Computed values

| Formula | System | Functional | Remark | Interlayer shear mode of rigid layers [cm-1] | Interlayer breathing mode of rigid layers [cm-1] |
|---|---|---|---|---|---|
| bilayer of α-In2Se3-type Ga2Se3 (fourfold side down) on α-In2Se3-type Ga2Se3 (fourfold side up) in AcBbA BaAcB stacking | sites lettered from the bottom, anions in capitals | rev-vdW-DF2 | not checked against measurements | 11.1 | 22.7 |